DFT results

Crystal; Symmetry; System; Method; Result
Zr2CaSrO6; Imm2, #44; 20 GPa; revPBE; calculated Eg^dir 3.970 eV
Sn8SSe7; Cm; on the lattice of Ge8SSe7; rev-vdW-DF2; "mean nearest-neighbour (NN) spacing 2.694 Å; average nearest-neighbor distance at the 3-coordinate Sn site 2.728 Å"